{"compound": "monoclinic (P21/c) HfO2 with Ce on 6.25% of the cation sites, with the dopants filling adjacent cation planes in turn, normal to the polar phase's c axis", "system": "stress-free, Hf30Ce2O64 cell", "method": "r2SCAN+rVV10", "remark": "not checked against measurements", "Hill bulk modulus [GPa]": 177, "Hill shear modulus [GPa]": 98}
{"compound": "polar Pca2₁ ZrO₂ with cation-site fractions of 6.25% Ga and 6.25% Nb", "system": "stress-free, Zr₂₈Ga₂Nb₂O₆₄ SQS supercell, one configuration", "method": "r2SCAN+rVV10", "remark": "not checked against measurements", "Hill bulk modulus [GPa]": 191, "Hill shear modulus [GPa]": 99}
{"compound": "polar orthorhombic (Pca21) HfO2 with Sc on 6.25% of the cation sites and W on 3.12% of the cation sites", "system": "stress-free, one quasi-random Hf29Sc2WO64 cell", "method": "r2SCAN+rVV10", "remark": "not checked against measurements", "Hill bulk modulus [GPa]": 219, "Hill shear modulus [GPa]": 117}
{"compound": "tetragonal (P42/nmc) ZrO2 with Mg on 3.12% of the cation sites and compensating vacancies on 1.56% of the O sites", "system": "stress-free, one quasi-random Zr31MgO63 cell", "method": "r2SCAN+rVV10", "remark": "not checked against measurements", "Hill bulk modulus [GPa]": 184, "Hill shear modulus [GPa]": 68}
{"compound": "tetragonal (P42/nmc) HfO2 with Al on 18.8% of the cation sites and compensating vacancies on 4.69% of the O sites", "system": "stress-free, one quasi-random Hf26Al6O61 cell", "method": "r2SCAN+rVV10", "remark": "not checked against measurements; the tetragonal cell is distorted, and is tetragonal only on average", "Hill bulk modulus [GPa]": 195, "Hill shear modulus [GPa]": 68}
{"compound": "polar Pca2₁ phase of ZrO₂ with 3.12 cat.% Ca and compensating vacancies on 1.56% of O sites", "system": "stress-free, Zr₃₁CaO₆₃ SQS supercell, one configuration", "method": "HSE", "remark": "not checked against measurements", "Hill bulk modulus [GPa]": 204, "Hill shear modulus [GPa]": 101}
{"compound": "polar Pca2₁ HfO₂ with cation-site fractions of 6.25% La and 3.12% Mo", "system": "stress-free, Hf₂₉La₂MoO₆₄ SQS supercell, one configuration", "method": "r²SCAN", "remark": "not checked against measurements", "Hill bulk modulus [GPa]": 183, "Hill shear modulus [GPa]": 101}
{"compound": "HfO₂ (polar orthorhombic, No. 29) doped with Gd on 6.25% of cation sites and F on 3.12% of anion sites", "system": "stress-free, Hf₃₀Gd₂O₆₂F₂ SQS supercell, one configuration", "method": "r²SCAN", "remark": "not checked against measurements", "Hill bulk modulus [GPa]": 213, "Hill shear modulus [GPa]": 110}
{"compound": "polar Pca2₁ HfO₂ with cation-site fractions of 3.12% Sc and 3.12% Ta", "system": "stress-free, Hf₃₀ScTaO₆₄ SQS supercell, one configuration", "method": "r2SCAN+rVV10", "remark": "not checked against measurements", "Hill bulk modulus [GPa]": 227, "Hill shear modulus [GPa]": 121}
{"compound": "polar orthorhombic (space group No. 29) HfO₂ with Al on 6.25% of cation sites, compensating V_O on 1.56% and uncompensated V_O on 3.12% of O sites", "system": "stress-free, Hf₃₀Al₂O₆₁ SQS supercell, one configuration", "method": "r²SCAN", "remark": "not checked against measurements", "Hill bulk modulus [GPa]": 212, "Hill shear modulus [GPa]": 101}
{"compound": "polar orthorhombic (space group No. 29) HfO₂ co-substituted with Y (3.12% of cation sites) and Gd (3.12% of cation sites) plus compensating O-site vacancies (1.56% of O sites)", "system": "stress-free, Hf₃₀YGdO₆₃ SQS supercell, one configuration", "method": "r²SCAN", "remark": "not checked against measurements", "Hill bulk modulus [GPa]": 211, "Hill shear modulus [GPa]": 107}
{"compound": "Si+Sn co-substituted HfO₂ with the tetragonal P42/nmc structure (cation-site fractions: 3.12% Si, 3.12% Sn)", "system": "stress-free, Hf₃₀SiSnO₆₄ SQS supercell, one configuration", "method": "r2SCAN+rVV10", "remark": "not checked against measurements; the tetragonal cell is distorted, and is tetragonal only on average", "Hill bulk modulus [GPa]": 214, "Hill shear modulus [GPa]": 77}